compound; symmetry; system; functional; remark; result; lab value
SnGa4Se7; Pc; -0.5% uniaxial strain along [001]; r2SCAN; -; average electron effective mass 0.28 m0; -
Cu₂AgCo; C2/m; +2% equibiaxial strain in (001); PBE; -; magnetization M 0.4 μB per atom; -
Cu₂Sc; I4/mmm; P = 10 GPa; PBE; -; "D(E) averaged from about 0.2 eV below to about 0.2 eV above E_F 0.374 states/eV per atom; mean Fermi velocity ⟨v_F⟩ 5.094 10⁵ m/s"; -
HfSnSi₂O₈; Cm; -; mBJ; -; calculated E_g 4.5 eV; -
Cd2Zn3O5; Immm; at 4 GPa; MACE-MPA-0 (machine-learned potential); -; volume per atom 12 Å^3/atom; -
rock-salt calcium sulfide; -; P = 3 GPa; r2SCAN; -; "a-axis lattice constant 5.620 angstrom; density ρ 2.699 g cm⁻³; average distance from each atom to its closest neighbor 2.810 angstrom; shortest Ca–neighbor distance in the first coordination shell 2.810 angstrom; largest Ca–ligand distance in the first coordination shell 2.810 angstrom; relative volume variation -4.358 %"; "CaS (cubic, Fm-3m) at ambient pressure: density = 2.59 g/cm³ (298 K); CaS (rock salt, Fm-3m) at ambient pressure: a = 5.689 Å (298 K, X-ray diffraction)"
TaSiC2; P63mc; P3m1 order with 50% unlike pairs; PBE; -; volume per atom 12 Å^3/atom; -
aluminum antimonide (AlSb); Pa3̄; -; WC; doubtful: it includes the strain energy of another functional's geometry; energy relative to zinc blende 86.63 meV atom⁻¹; -
Be₃CdSSe₃; R3m; -; LDA; -; Debye temperature from elastic constants 359.8 K; -
lithium nitride (Li₃N); P6/mmm; -0.5% equibiaxial strain in (0001); r2SCAN; doubtful; average electron effective mass 0.38 m0; -
ordered Hg₀.₅Zn₀.₅S; P3m1; -; PBEsol; -; "hole eff. mass (directional harmonic avg.) 0.171 m0; modulus of rigidity (Hill average) 22.24 GPa; modulus of elasticity (Hill average) 60.02 GPa; C11 91.00 GPa; C12 51.01 GPa"; -
Fe₂LaSrO₆; P4/mmm; -; optB88-vdW; -; calculated E_g 0.0 eV; -
K2ZnH2Br2; P4/mmm; -; MACE-MPA-0+D3(BJ) (machine-learned potential); without LO-TO splitting; highest phonon wavenumber at q = 0 (without LO–TO splitting) 931 1/cm; -
layered lithium niobite; -; biaxially strained by +3% in the (0001) plane, cell otherwise fixed; PBEsol; -; "average distance from each atom to its closest neighbor 2.154 angstrom; shortest Li–neighbor distance in the first coordination shell 2.157 angstrom; largest Li–ligand distance in the first coordination shell 2.157 angstrom"; -
Hg2SSe; R-3m; -; PBE; -; volume per atom 23 Å^3/atom; -
In2SeS; P-3m1; P3m1 order with 0% unlike pairs; PBE+D3(BJ); -; "density ρ 5.071 g cm⁻³; average distance from each atom to its closest neighbor 2.597 angstrom"; -